- FrTl2In (space group P2_1/m, no. 11): r2SCAN states at the Fermi level per eV per atom of its element (Tl 6s) 0.075, states at the Fermi level per eV per atom of its element (Tl 6p) 0.52, states at the Fermi level per eV per atom of its element (In 5s) 0.059, states at the Fermi level per eV per atom of its element (In 5p) 0.50
- GaSn5Te6 (space group C2/m, no. 12): r²SCAN+rVV10 states at the Fermi level per eV per atom of its element (Ga 4s) 0.39, states at the Fermi level per eV per atom of its element (Ga 4p) 0.087, states at the Fermi level per eV per atom of its element (Sn 5s) 0.13, states at the Fermi level per eV per atom of its element (Sn 5p) 0.13, states at the Fermi level per eV per atom of its element (Te 5s) 0.016, states at the Fermi level per eV per atom of its element (Te 5p) 0.31
- Y2CoC (space group Immm, no. 71): r²SCAN+rVV10 states at the Fermi level per eV per atom of its element (Y 4d) 0.56, states at the Fermi level per eV per atom of its element (Co 3d) 0.66, states at the Fermi level per eV per atom of its element (C 2p) 0.26
- Ta5Nb4W (space group P4/mmm): r2SCAN states at the Fermi level per eV per atom of its element (Ta 5d) 1.02, states at the Fermi level per eV per atom of its element (Nb 4d) 1.16, states at the Fermi level per eV per atom of its element (W 5d) 0.93
- ordered W0.5Mo0.5B (space group Pmc2_1, no. 26): r2SCAN states at the Fermi level per eV per atom of its element (W 5d) 0.72, states at the Fermi level per eV per atom of its element (Mo 4d) 0.85, states at the Fermi level per eV per atom of its element (B 2p) 0.10
- ScAg2Zn10 (space group Fmmm, no. 69): r2SCAN states at the Fermi level per eV per atom of its element (Sc 3d) 1.63, states at the Fermi level per eV per atom of its element (Ag 4d) 0.061, states at the Fermi level per eV per atom of its element (Zn 3d) 0.008
- Ba2PdAg3Sb4 (space group P-4m2, no. 115): r²SCAN+rVV10 states at the Fermi level per eV per atom of its element (Ba 5d) 0.34, states at the Fermi level per eV per atom of its element (Pd 4d) 0.52, states at the Fermi level per eV per atom of its element (Ag 4d) 0.097, states at the Fermi level per eV per atom of its element (Sb 5s) 0.038, states at the Fermi level per eV per atom of its element (Sb 5p) 0.62
- Zr3CoSi2 (space group Pnma, no. 62): r2SCAN states at the Fermi level per eV per atom of its element (Zr 4d) 0.67, states at the Fermi level per eV per atom of its element (Co 3d) 0.71, states at the Fermi level per eV per atom of its element (Si 3p) 0.15